DFT results

Task: estimate the DD-r²SCAN result for a missing oxygen atom neighboring a lanthanum-for-hafnium substitution in baddeleyite-type HfO2 (O site with Hf coordination number 3 and average bond distance 2.08 Å, supercell moment 0 μB for charge +1, 1 μB for charge 0) (remark: the host also self-traps holes; such values missed their lab check).
Answer: vertical PL energy, valence band hole captured by the defect at q = 0 3.10 eV and vertical photoionization energy for hole emission from charge state +1 5.69 eV